DFT results

RbNdTa2O6 in P21/c by r²SCAN (remark: 4f moments left out) -> maximum local magnetic moment 0.40 μ_B, magnetization 0.00 T, magnitude of the spin polarization at the Fermi level 0.00 %, magnetic energy difference ΔE = E$_{other}$ − E$_{FM}$ (lowest-energy other order) -33 meV per magnetic atom
monoclinic FeS in C2/c by r²SCAN -> maximum local magnetic moment 3.23 μ_B, magnetization 0.00 T, magnetic energy difference ΔE = E$_{other}$ − E$_{FM}$ (lowest-energy other order) -187 meV per magnetic atom; vs experimental value: FeS (hexagonal): ordered moment 4 μB (for Fe, neutron diffraction)
monoclinic HfNiAs$_2$ in C2/m by r²SCAN+rVV10 -> cell volume per atom 17.5 Å³/atom
monoclinic Zn$_3$ZrO$_5$ in Pc by r²SCAN -> crystallographic density D$_x$ 5.43 g/cm^3, ΔE vs. competing phases 172 meV/atom, atomization energy per atom 4.87 eV/atom
triclinic Ge$_3$MoSe$_6$ in P$\bar{1}$ by r²SCAN+rVV10 -> formation enthalpy -0.34 eV/atom
monoclinic ZnFe$_2$S$_4$ in Pc by HSE06 -> calculated direct band gap 2.28 eV, crystallographic density D$_x$ 3.35 g/cm^3, ΔE vs. competing phases 63 meV/atom
monoclinic Ga$_3$CrTe$_6$ in P2$_1$/m by r²SCAN+rVV10 -> crystallographic density D$_x$ 5.62 g/cm^3, ΔE vs. competing phases 35 meV/atom, atomization energy per atom 3.15 eV/atom
Y12Fe5Pb in Immm, (101) surface by LDA (remark: perhaps lowered by a distortion) -> surface formation energy 1.30 J m⁻²
Na9Li4Fe3Zr3Ti5O27 in P1 by r²SCAN -> m$_{net}$ per magnetic atom (spins free to rotate) 1.67 μ_B
monoclinic La$_4$SbO$_4$I(310) in C2/m by r²SCAN+D4 -> surface formation energy 0.73 J m⁻²
hexagonal Ta$_2$Fe$_3$Cu in P6$_3$/mmc by r²SCAN -> net magnetic moment μ 0.00 μ_B/atom
tetragonal AgF$_2$ in P4$_1$2$_1$2 by HSE06 -> mean AM spin splitting at the HSE06 level 0.082 eV